Task: estimate the RPBE result for cubic Cu (copper) in Fm-3m (sheared along [1-10] on (110), cell otherwise free to relax).
Answer: shear stress based on instantaneous area at a shear strain γ of 1.4% 0.34 GPa, shear stress based on instantaneous area at a shear strain γ of 3.5% 0.82 GPa, shear stress based on instantaneous area at a shear strain γ of 7% 1.50 GPa, shear stress based on instantaneous area at a shear strain γ of 10.5% 1.95 GPa, shear stress based on instantaneous area at a shear strain γ of 11.4% 2.01 GPa and shear stress based on instantaneous area at a shear strain γ of 12.2% 2.06 GPa

Task: estimate the r²SCAN result for cubic CoSi2 (cobalt disilicide) in Fm-3m (fluorite structure, (001)[100] shear, other stress components relaxed).
Answer: shear stress based on instantaneous area at a shear strain γ of 1.4% 1.42 GPa, shear stress based on instantaneous area at a shear strain γ of 3.5% 3.45 GPa and shear stress based on instantaneous area at a shear strain γ of 7% 5.99 GPa

Q: What does r²SCAN give for hexagonal AlN (aluminium nitride) in P6_3mc (wurtzite, (11-20)[0001] shear, all other stress components relaxed) (remark: past the first instability in r2SCAN)?
A: The shear stress based on instantaneous area at a shear strain γ of 28% is 28.7 GPa, the shear stress based on instantaneous area at a shear strain γ of 31.5% is 28.1 GPa and the shear stress based on instantaneous area at a shear strain γ of 35% is -12.4 GPa.

Q: What does RPBE give for an ordered alloy with Se on 1 of 16 Si sites in Si in Fd-3m (neutral Si15Se cell of symmetry F-43m, in shear on (111) along [11-2], other stresses relaxed)?
A: The shear stress based on instantaneous area at a shear strain γ of 1.4% is 0.46 GPa, the shear stress based on instantaneous area at a shear strain γ of 3.5% is 1.09 GPa, the shear stress based on instantaneous area at a shear strain γ of 7% is 1.92 GPa, the shear stress based on instantaneous area at a shear strain γ of 10.5% is 2.64 GPa, the shear stress based on instantaneous area at a shear strain γ of 14% is 3.41 GPa and the shear stress based on instantaneous area at a shear strain γ of 17.5% is 4.12 GPa.

Q: What does r²SCAN give for an ordered alloy formed by replacing 1 out of every 6 Ga atoms with Al in GaN (gallium mononitride) in P6_3mc (WZ structure, P31m Ga5AlN6 cell, charge state q = 0, (10-10)[-12-10] shear loading, other σ_ij = 0)?
A: The shear stress based on instantaneous area at a shear strain γ of 1.4% is 1.64 GPa, the shear stress based on instantaneous area at a shear strain γ of 3.5% is 4.08 GPa, the shear stress based on instantaneous area at a shear strain γ of 7% is 8.00 GPa, the shear stress based on instantaneous area at a shear strain γ of 10.5% is 11.6 GPa, the shear stress based on instantaneous area at a shear strain γ of 14% is 14.8 GPa and the shear stress based on instantaneous area at a shear strain γ of 17.5% is 17.4 GPa.

Q: What does r²SCAN give for an ordered alloy formed by replacing 1 out of every 8 As atoms with Sb in GaAs (gallium monoarsenide) in F-43m (electrically neutral F-43m cell of Ga8As7Sb, shear loading along [11-2] on (111), fully relaxed apart from the imposed shear)?
A: The shear stress based on instantaneous area at a shear strain γ of 42% is 5.68 GPa and the shear stress based on instantaneous area at a shear strain γ of 45.5% is 5.16 GPa.

Q: What does r²SCAN give for cubic C (carbon) in Fd-3m (sheared along [100] on (001), cell otherwise free to relax) (remark: past the first instability in r2SCAN)?
A: The shear stress based on instantaneous area at a shear strain γ of 31.5% is 133.5 GPa, the shear stress based on instantaneous area at a shear strain γ of 35% is 134.4 GPa, the shear stress based on instantaneous area at a shear strain γ of 38.5% is 132.1 GPa and the shear stress based on instantaneous area at a shear strain γ of 42% is 119.6 GPa.

Q: What does PBEsol give for cubic Pt (platinum) in Fm-3m (sheared along [110] on (001), cell otherwise free to relax) (remark: sensitive to the electronic smearing; past the first instability in r2SCAN)?
A: The shear stress based on instantaneous area at a shear strain γ of 7% is 4.34 GPa, the shear stress based on instantaneous area at a shear strain γ of 10.5% is 5.45 GPa, the shear stress based on instantaneous area at a shear strain γ of 14% is 6.01 GPa, the shear stress based on instantaneous area at a shear strain γ of 15.8% is 6.14 GPa, the shear stress based on instantaneous area at a shear strain γ of 17.5% is 6.12 GPa and the shear stress based on instantaneous area at a shear strain γ of 19.2% is 5.98 GPa.

Task: estimate the RPBE result for cubic InP (indium monophosphide) in F-43m (sheared along [100] on (001), cell otherwise free to relax).
Answer: shear stress based on instantaneous area at a shear strain γ of 1.4% 0.56 GPa, shear stress based on instantaneous area at a shear strain γ of 3.5% 1.39 GPa, shear stress based on instantaneous area at a shear strain γ of 7% 2.79 GPa, shear stress based on instantaneous area at a shear strain γ of 10.5% 4.15 GPa, shear stress based on instantaneous area at a shear strain γ of 14% 5.46 GPa and shear stress based on instantaneous area at a shear strain γ of 17.5% 6.71 GPa

Q: What does PBEsol give for ZnO in P63mc (wurtzite structure, in shear on (11-22) along [11-2-3], other stresses relaxed)?
A: The shear stress based on instantaneous area at a shear strain γ of 1.4% is 0.64 GPa, the shear stress based on instantaneous area at a shear strain γ of 3.5% is 1.60 GPa, the shear stress based on instantaneous area at a shear strain γ of 7% is 3.15 GPa, the shear stress based on instantaneous area at a shear strain γ of 10.5% is 4.52 GPa, the shear stress based on instantaneous area at a shear strain γ of 14% is 5.52 GPa and the shear stress based on instantaneous area at a shear strain γ of 16.4% is 5.82 GPa.

Task: estimate the r²SCAN result for tetragonal WSi2 (tungsten silicide) in I4/mmm (C11b-type, stress-relaxed (110)[1-11] shear, constant hydrostatic P = 4 GPa, stress and strain referenced to the unsheared crystal at P).
Answer: shear stress based on instantaneous area at a shear strain γ of 1.4% 2.99 GPa, shear stress based on instantaneous area at a shear strain γ of 3.5% 7.40 GPa, shear stress based on instantaneous area at a shear strain γ of 7% 14.4 GPa, shear stress based on instantaneous area at a shear strain γ of 10.5% 20.5 GPa, shear stress based on instantaneous area at a shear strain γ of 14% 25.4 GPa and shear stress based on instantaneous area at a shear strain γ of 17.5% 29.1 GPa

Q: What does r²SCAN give for cubic Ta (elemental tantalum) in Im-3m (sheared along [100] on (001), cell otherwise free to relax)?
A: The shear stress based on instantaneous area at a shear strain γ of 21% is 13.2 GPa, the shear stress based on instantaneous area at a shear strain γ of 21.9% is 13.5 GPa and the shear stress based on instantaneous area at a shear strain γ of 22.3% is 13.4 GPa.

Q: What does r²SCAN give for Nb in Im-3m (in shear on (123) along [-1-11], other stresses relaxed)?
A: The shear stress based on instantaneous area at a shear strain γ of 1.4% is 0.24 GPa.

Task: estimate the RPBE result for cubic Ge (germanium) in Fd-3m (sheared along [1-10] on (110), cell otherwise free to relax).
Answer: shear stress based on instantaneous area at a shear strain γ of 21% 5.28 GPa, shear stress based on instantaneous area at a shear strain γ of 24.5% 5.54 GPa, shear stress based on instantaneous area at a shear strain γ of 28% 5.62 GPa, shear stress based on instantaneous area at a shear strain γ of 31.5% 5.59 GPa and shear stress based on instantaneous area at a shear strain γ of 35% 5.46 GPa

Q: What does r²SCAN give for LiTaO3 in R3c (LiNbO3-type structure, in shear on (01-12) along [0-111], other stresses relaxed)?
A: The shear stress based on instantaneous area at a shear strain γ of 19.2% is 13.5 GPa and the shear stress based on instantaneous area at a shear strain γ of 21% is 9.63 GPa.

Q: What does PBEsol give for SiC in P63mc (4H polytype, in shear on (10-10) along [-12-10], other stresses relaxed)?
A: The shear stress based on instantaneous area at a shear strain γ of 21% is 31.0 GPa, the shear stress based on instantaneous area at a shear strain γ of 24.5% is 32.5 GPa, the shear stress based on instantaneous area at a shear strain γ of 28% is 32.8 GPa and the shear stress based on instantaneous area at a shear strain γ of 31.5% is 32.0 GPa.

Task: estimate the RPBE result for Ru in P63/mmc (under a constant hydrostatic pressure of 4 GPa, in shear on (0001) along [1-100], other stresses relaxed, stress and strain counted from the hydrostatic state).
Answer: shear stress based on instantaneous area at a shear strain γ of 17.5% 9.12 GPa

Q: What does RPBE give for ZrB2 in P6/mmm (AlB2-type structure, in shear on (10-11) along [-12-10], other stresses relaxed)?
A: The shear stress based on instantaneous area at a shear strain γ of 29.8% is 8.15 GPa and the shear stress based on instantaneous area at a shear strain γ of 31.5% is 5.39 GPa.

Task: estimate the RPBE result for Al in Fm-3m (under a constant hydrostatic pressure of 4 GPa, in shear on (111) along [11-2], other stresses relaxed, stress and strain counted from the hydrostatic state).
Answer: shear stress based on instantaneous area at a shear strain γ of 1.4% 0.47 GPa, shear stress based on instantaneous area at a shear strain γ of 3.5% 1.15 GPa, shear stress based on instantaneous area at a shear strain γ of 7% 2.22 GPa, shear stress based on instantaneous area at a shear strain γ of 10.5% 2.93 GPa and shear stress based on instantaneous area at a shear strain γ of 14% 3.40 GPa

Task: estimate the r²SCAN result for cubic BAs (boron monoarsenide) in F-43m (sheared along [-1-12] on (111), cell otherwise free to relax).
Answer: shear stress based on instantaneous area at a shear strain γ of 21% 27.5 GPa, shear stress based on instantaneous area at a shear strain γ of 24.5% 29.8 GPa, shear stress based on instantaneous area at a shear strain γ of 25.8% 30.1 GPa, shear stress based on instantaneous area at a shear strain γ of 28% 29.5 GPa and shear stress based on instantaneous area at a shear strain γ of 31.5% 23.3 GPa

Task: estimate the PBEsol result for hexagonal WC (tungsten monocarbide) in P-6m2 (WC-type, (10-10)[-12-10] shear, other stress components relaxed).
Answer: shear stress based on instantaneous area at a shear strain γ of 21% 40.3 GPa, shear stress based on instantaneous area at a shear strain γ of 24.5% 42.5 GPa, shear stress based on instantaneous area at a shear strain γ of 28% 42.6 GPa, shear stress based on instantaneous area at a shear strain γ of 29.8% 42.0 GPa and shear stress based on instantaneous area at a shear strain γ of 31.5% 40.9 GPa

Q: What does RPBE give for hexagonal TaN (tantalum(III) nitride) in P-6m2 (WC structure, sheared on the (0001) plane in the [1-100] direction with 4 GPa superimposed hydrostatic pressure, other stresses relaxed, stress and strain measured from the pressurized state)?
A: The shear stress based on instantaneous area at a shear strain γ of 15.4% is 26.2 GPa, the shear stress based on instantaneous area at a shear strain γ of 17.5% is 25.5 GPa and the shear stress based on instantaneous area at a shear strain γ of 21% is 22.9 GPa.

Q: What does r²SCAN give for trigonal La2O3 (lanthanum sesquioxide) in P-3m1 (A-type structure, in shear on (11-20) along [0001], other stresses relaxed) (remark: the indices depend on the axes' setting, which may be turned 180° about c from the usual one)?
A: The shear stress based on instantaneous area at a shear strain γ of 1.4% is 0.56 GPa, the shear stress based on instantaneous area at a shear strain γ of 3.5% is 1.41 GPa, the shear stress based on instantaneous area at a shear strain γ of 7% is 2.78 GPa, the shear stress based on instantaneous area at a shear strain γ of 10.5% is 4.00 GPa, the shear stress based on instantaneous area at a shear strain γ of 14% is 4.94 GPa and the shear stress based on instantaneous area at a shear strain γ of 17.5% is 5.54 GPa.

Task: estimate the PBEsol result for orthorhombic TiSi2 (titanium disilicide) in Fddd (C54 phase, b < a < c, (011)[01-1] shear, all other stress components relaxed) (remark: past the first instability in r2SCAN).
Answer: shear stress based on instantaneous area at a shear strain γ of 21% 21.7 GPa, shear stress based on instantaneous area at a shear strain γ of 24.5% 22.5 GPa, shear stress based on instantaneous area at a shear strain γ of 28% 22.4 GPa and shear stress based on instantaneous area at a shear strain γ of 31.5% 22.0 GPa